- Zr4NbC5 in I4/mmm, Hf substituting for Nb, 1 in 5: SG4 DOS within ~0.4 eV of EF 0.210 states/eV per atom
- 2H-tantalum(IV) sulfide, Bi_Ta defect, x_Bi = 5.56%: r²SCAN+D3(BJ) (remark: doubtful: the cells may differ in a second way, such as a distortion that only some of them made, so their differences needn't come from the stated change) DOS within ~0.4 eV of EF 0.489 states/eV per atom
- Mg₄GaSn in P4/mmm, #123: r²SCAN+D3(BJ) DOS within ~0.4 eV of EF 0.325 states/eV per atom
- La₂VPt₃Si₄ in P4̄m2, #115, Al_Si defect (site 2 of 3), 1 in every 16 substituted: HSEsol DOS within ~0.4 eV of EF 0.354 states/eV per atom, spin polarisation in the vicinity of the Fermi level -3.31 %, net μ_spin per cell 10.31 μB, max. atomic spin moment ms 2.310 μB
- Rh2Pd13 in P-1, Ag substituting for Rh, 1 in 4: HISS DOS within ~0.4 eV of EF 0.399 states/eV per atom, spin polarisation in the vicinity of the Fermi level -60.00 %
- HfMn₃Pt₁₂ in P4/mmm, #123, Va_Pt× defect (site 4 of 5), 32 atoms/cell: r2SCAN meta-GGA DOS within ~0.4 eV of EF 0.629 states/eV per atom, spin polarisation in the vicinity of the Fermi level 15.25 %, net μ_spin per cell 27.52 μB, max. atomic spin moment ms 4.211 μB
- V₁₂Al₃Sn in Fm3̄, #202: optB88-vdW DOS within ~0.4 eV of EF 1.422 states/eV per atom
- ZrNiSi in Imm2, #44: r²SCAN+rVV10 DOS within ~0.4 eV of EF 0.544 states/eV per atom
- Zr3Pt4Si4 in C2/m, Ga substituting for Si (next to 6 Pt and 3 Zr), 1 in 12: HSE06 hybrid DFT DOS within ~0.4 eV of EF 0.248 states/eV per atom
- Hf₄CrN₄ in I4/m, #87: mBEEF DOS within ~0.4 eV of EF 0.336 states/eV per atom, spin polarisation in the vicinity of the Fermi level -8.73 %, max. atomic spin moment ms 2.438 μB
- Ru₄Al₃B₂ in P4/mmm, #123: r²SCAN+SOC DOS within ~0.4 eV of EF 0.255 states/eV per atom
- Ta₃Ru in P4/mmm, #123, Fe_Ru defect, 1 in every 8 substituted: DFT (PBEsol) DOS within ~0.4 eV of EF 0.580 states/eV per atom, spin polarisation in the vicinity of the Fermi level 3.80 %, net μ_spin per cell 0.430 μB, max. atomic spin moment ms 0.860 μB